r2SCAN+SOC predicts that a neutral Hf-on-Ti antisite in Hf2Ti2VN5 in R-3m (40-atom cell) has an average DOS within approximately ±0.4 eV of the Fermi level of 0.405 states/eV per atom.

PBEsol gives Pd7Cu in Fm-3m (remark: doubtful) an average DOS within approximately ±0.4 eV of the Fermi level of 1.393 states/eV per atom.